DFT results

Sc2IrCoGa4 in Amm2, +2% biaxial strain in the (001) plane, other dimensions held
functional: DFT-r2SCAN
theoretical band gap: 0.00 eV

ilmenite-type MgGeO3 in R-3, #148
functional: AM05
mean electron effective mass: 0.33 m_e